At the DFT-PBEsol level, SrClBr [R-3m] shows a lowest optical phonon at the zone centre (negative if imaginary) of 59.34 cm⁻¹.